We ran r2SCAN+U+rVV10 and HSE06 on molysite (FeCl3) and found that its electronic contribution to the dielectric constant is 4.04, its lattice contribution to the permittivity ε_latt is 4.27, its refr. index is 2.01, its linear birefringence is 0.277, its normal-incidence reflectance below the band gap is 0.113 and its electronic polarizability is 11.1 Å³ per formula unit.
We ran r2SCAN+U on CoSnO3 (R3c) (at 300 K) and found that its lattice thermal conductivity along the a axis within a single 100 nm grain is 7.3 W/(m K), its grain-interior phonon thermal conductivity parallel to b at 100 nm grain size is 7.3 W/(m K) and its lattice thermal conductivity along the c axis within a single 100 nm grain is 7.6 W/(m K).
When hole carriers in BN (P-6m2, No. 187) is calculated with r2SCAN+SOC, the 900 K Seebeck coefficient when doped to 1e+18 carriers per cubic centimeter is 815 μV K⁻¹, the 900 K Seebeck coefficient when doped to 1e+19 carriers per cubic centimeter is 617 μV K⁻¹, the 900 K Seebeck coefficient when doped to 1e+20 carriers per cubic centimeter is 418 μV K⁻¹ and the 900 K Seebeck coefficient when doped to 1e+21 carriers per cubic centimeter is 220 μV K⁻¹.
When hole carriers in BaPd2P4 (I4/mmm, No. 139) is calculated with HSE06+SOC, the 600 K Seebeck coefficient when doped to 1e+18 carriers per cubic centimeter is 37 μV K⁻¹, the 600 K Seebeck coefficient when doped to 1e+19 carriers per cubic centimeter is 38 μV K⁻¹, the 600 K Seebeck coefficient when doped to 1e+20 carriers per cubic centimeter is 38 μV K⁻¹ and the 600 K Seebeck coefficient when doped to 1e+21 carriers per cubic centimeter is 33 μV K⁻¹.
We ran r2SCAN on Mg3V2O8 (R-3m, No. 166) and found that its orientation-averaged linear CTE (1000 K) is 11.2 ppm/K and its orientation-averaged linear CTE (1300 K) is 11.4 ppm/K.
When Hf2AsP (P6_3/mmc, No. 194) is calculated with r2SCAN, the ħω_p,a is 3.4 eV and the Drude plasma energy ħω_p in the c direction is 2.5 eV.
We ran r2SCAN+rVV10 on Ca4BiNTe (Cmcm, No. 63) and found that its rms displacement u_rms of Ca along [100] at T = 298 K is 0.100 Å, its rms vibrational amplitude of Ca in the b direction at 298 K is 0.099 Å, its rms displacement of Ca along c at 298 K is 0.101 Å, its rms displacement u_rms of Bi along [100] at T = 298 K is 0.094 Å, its rms vibrational amplitude of Bi in the b direction at 298 K is 0.087 Å and its rms displacement of Bi along c at 298 K is 0.094 Å.
We ran r2SCAN+SOC on LiAg3O2 (Ibam, No. 72) (remark: The undoped crystal's own electrons and holes change the coefficient by 10 μV/K or more up to 10¹⁸ per cm³ at 900 K, and the second set's often at heavier doping and lower temperature too. Those values hang on the gap, and on giving electrons and holes the same relaxation time. r2SCAN usually makes a gap too narrow. HSE06 gives these bands a gap of 1.83 eV) and found that its Sa (undoped, 600 K) is -150 μV K⁻¹, its Sa (undoped, 900 K) is -280 μV K⁻¹, its b-axis Seebeck coefficient αb (undoped, T = 600 K) is -584 μV K⁻¹, its b-axis Seebeck coefficient αb (undoped, T = 900 K) is -495 μV K⁻¹, its intrinsic c-axis thermopower at 600 K is 385 μV K⁻¹ and its intrinsic c-axis thermopower at 900 K is 178 μV K⁻¹.